La-site Y in Ru2La2CGe2 (C2/m, No. 12) (site fraction 1/8) was studied in r²SCAN, where its lattice constant a equals 11.36 angstrom, its unit-cell parameter b equals 4.197 angstrom, its unit cell dimension c equals 7.223 angstrom, its doped-site bond distance d_avg, averaged over the 2 nearest neighbours equals 2.679 angstrom and its atomic volume change ΔΩ/Ω_0 equals -1.508 %. Within r²SCAN+D3(BJ), Bi3Sb9Se11ClTe6 (Cm) is found to have a lattice constant a of 7.200 angstrom, a unit-cell parameter b of 12.62 angstrom and a unit cell dimension c of 19.71 angstrom.